AlMnSi(001) in P4/nmm, 22.8 Å thin film
functional: r2SCAN meta-GGA
remark: doubtful
WF: 4.8 eV

Zn2TiMg, film, in (110) orientation,, t ≈ 9 Å, outermost Mg atoms replaced with Al
functional: HISS
WF: 4.5 eV

Zn2YBaGe2(11-20) in P-3m1, 6.4 Å thin film
functional: r2SCAN meta-GGA
WF: 3.6 eV

NiCo2Ir(11-20) in P-6m2, 5.2 Å thin film
functional: DFT (PBEsol)
WF: 4.8 eV